DFT results

With r2SCAN-D4//ωB97X-D3(BJ), we obtain for gaseous Te2 (name: ditellurium) (remark: the singlet is spin-contaminated, so the true gap is probably about twice this) a relative electronic energy of the singlet (triplet = 0) of 0.21 eV. Calculations on gaseous WH2Cl⁺ (triplet, cation of: chlorodihydridotungsten) with B2GP-PLYP-D3(BJ)//ωB97X-D3(BJ) (remark: the singlet is spin-contaminated, so the true gap is probably about twice this) yield a relative electronic energy of the singlet (triplet = 0) of 0.32 eV. With PBE0-D3(BJ)//ωB97X-D3(BJ), we obtain for gaseous IrBr3 (name: iridium tribromide) a relative electronic energy of the singlet (triplet = 0) of 0.25 eV and a quintet-state electronic energy with respect to the triplet state of 0.26 eV. With PBE0-D3(BJ)//ωB97X-D3(BJ), we obtain for gaseous GaO2⁺ (triplet, cation of: gallium dioxide) (remark: the singlet is spin-contaminated, so the true gap is probably about twice this; a ground state's spin is unsure) a relative electronic energy of the singlet (triplet = 0) of 0.01 eV.